Calculations on TlInZnSiTe4 (I222) ([100] axis strained uniaxially by +0.5%) with HSE06 yield a theoretical E_gap of 0.6 eV. With HSE12, we obtain for BaSrCrTaO6 (F-43m) (remark: not the ground state) a theoretical E_gap of 4.5 eV. Calculations on Cs2Cd2SnTe4 (C2/m) ([100] axis strained uniaxially by -3%) with HSE06 yield a theoretical E_gap of 1.7 eV. Calculations on Sn4Te4SSe3 (Cm) with HISS yield a theoretical E_gap of 0.0 eV. Calculations on Sr2CdPbTe4 (P2/m) with GW (G₀W₀@PBEsol) yield a theoretical E_gap of 1.5 eV. With LDA, we obtain for Y2SeS2 (C2/m) a theoretical E_gap of 1.1 eV. Calculations on ZrHf2SSe5 (P3m1) with rVV10 yield a theoretical E_gap of 0.4 eV. Calculations on BaTa2As2O11 (R-3m) with LDA yield a theoretical E_gap of 2.6 eV.